[TASK] Ta4Te7S (Pm), under biaxial strain of +4.5% in the (001) plane, other dimensions fixed: DOS near E_F (about ±0.4 eV) = 0.480 states/eV per atom
[PET-OMat-S (machine-learned potential)] PbSn4HgSe6 (P2/m): mean atomic volume = 27.7 A^3/atom
[DFT (r2SCAN)] Ga2AlB2As5 (Cm), (010) biaxial strain, ε = +0.5% (remark: doubtful: the k-points may have missed a band edge, or a crossing of bands): average electron effective mass = 0.36 m_0
[DFT (r2SCAN)] SiC2N4 (Pn-3m), (111) biaxial strain, ε = +1.2%: photon energy at which the absorption coefficient reaches 10 μm⁻¹ = 4.917 eV, reflectivity R(λ = 589 nm) = 6.680 %, optical constant n at 589 nm = 1.697, Im(ñ) at 589 nm = 0.000, optical constant n at 193 nm = 1.682, Im(ñ) at 193 nm = 1.241